Calculated properties

When a Ga atom (with a share of the trapped electrons; neighbours O at 1.84, 1.94, 2.06 and 2.21 Å; nearest metal In at 2.69 Å; 1.7 Å from the defect) at an O vacancy holding one H (charge -1; as H on metal; the missing O was bonded to 3 In and 1 Ga; nearest metals Ga at 1.7 Å, In at 2.0 Å, In at 2.4 Å, In at 2.7 Å and In at 2.9 Å) in a-In-Ga-O (cation ratio In:Ga = 1:1) is calculated with r2SCAN (remark: a learned potential made the glass; the structure isn't a minimum in HSE06; it may ionize in a larger cell; metals trap two of the electrons, and in HSE06 such forms are almost never as stable as charge +1), the change in s-orbital occupation in the atomic sphere relative to the same atom in the defect-free structure is 0.14.